r2SCAN+rVV10 predicts that Y6As2Te3S (C2/m, no. 12) has a ρλ figure of merit along the worst transport axis of 53.2 ×10⁻¹⁶ Ω m². r²SCAN gives CrMoSi4 (P4/mmm, no. 123) an imaginary part of the interband dielectric function at 3 eV of 17 and an imaginary part of the interband dielectric function at 5 eV of 25. r2SCAN+rVV10 predicts that VNbSe4 (P-6m2, no. 187) has a fractional change in magnetic moment per fractional change in volume of 0.82 and a K of 34.9 GPa. r2SCAN+rVV10 gives InSb3 (Amm2, no. 38) a calculated energy band gap of 0.00 eV. r²SCAN gives PtCo4Mo (F-43m, no. 216) a cell volume per atom of 12.3 Å³ per atom. r²SCAN predicts that In6Ag6Ba (Immm, no. 71) has a distance between nearest silver atoms of 2.88 Å, a shortest Ag–In distance of 2.90 Å, a distance between nearest indium atoms of 2.98 Å and a shortest Ba–In distance of 3.46 Å. r2SCAN+rVV10 predicts that Pu2BaCl8 (P-1, no. 2) has a shortest Pu–Cl distance of 2.79 Å and a shortest Ba–Cl distance of 3.15 Å. r²SCAN gives YScRh (P21/m) a plasma frequency of 2.90 eV, a root-mean-square Fermi velocity of 2.63 ×10⁵ m/s, a product of electrical resistivity ρ and carrier mean free path λ of 16.8 ×10⁻¹⁶ Ω m², a smallest intraband plasma frequency of 2.40 eV, a largest principal plasma frequency of 3.32 eV and a ρ0λ along the best axis of 13.3 ×10⁻¹⁶ Ω m². r²SCAN predicts that GaFeMg (P4/nmm, no. 129) has a Mg-site Vzz of -1.02 ×10²¹ V/m², a magnesium electric field gradient (EFG) asymmetry parameter of 0.00, a Mg NQCC (absolute value) of 4.89 MHz, a highest zero-field quadrupole resonance frequency of the Mg nuclei of 1.47 MHz, a Fe-site Vzz of 1.37 ×10²¹ V/m² and an iron electric field gradient (EFG) asymmetry parameter of 0.00. r²SCAN gives Mn2Pt6B (Fm-3m) an optical dielectric constant (real part, 633 nm) of -3.6 and an imaginary part of the dielectric constant at a wavelength of 633 nm of 33. r²SCAN gives Zr2ON2 (P1, no. 1) a m*_DOS (electrons) of 0.70 mₑ, an effective DOS Nc (T = 300 K) of 1.5e+19 per cm³, a gap to the next-higher conduction band of 0.66 eV, a mh of 2.5 mₑ, a hole DOS mass mdh of 4.7 mₑ and a NV (300 K) of 2.6e+20 per cm³. r²SCAN gives SrPdIn5 (P4/mmm) a g(EF) of 0.37 per eV per atom. r2SCAN+rVV10 predicts that ZnBaSb2 (Pnma, no. 62) has a Zn NQCC (absolute value) of 3.52 MHz and a highest zero-field quadrupole resonance frequency of the Zn nuclei of 0.980 MHz. r²SCAN gives Cu6TiNbS8 (P-4m2) a plasma frequency of 1.51 eV, a root-mean-square Fermi velocity of 1.73 ×10⁵ m/s, a product of electrical resistivity ρ and carrier mean free path λ of 40.0 ×10⁻¹⁶ Ω m², a smallest intraband plasma frequency of 1.49 eV, a largest principal plasma frequency of 1.55 eV and a ρ0λ along the best axis of 37.6 ×10⁻¹⁶ Ω m². r²SCAN gives Sn2Ga6In (C2/m, no. 12) a CIELAB lightness L* of 91, a CIELAB red-green coordinate a* of 0.00, a b* coordinate in CIELAB colour space of 0.00 and a colour coordinate C* (CIELAB) of 1. r²SCAN gives ordered Ta2.5Nb0.5C2 (C2/m, no. 12) a plasma frequency of 3.32 eV, a root-mean-square Fermi velocity of 4.87 ×10⁵ m/s, a product of electrical resistivity ρ and carrier mean free path λ of 23.1 ×10⁻¹⁶ Ω m², a smallest intraband plasma frequency of 2.46 eV, a largest principal plasma frequency of 3.72 eV and a ρ0λ along the best axis of 18.9 ×10⁻¹⁶ Ω m².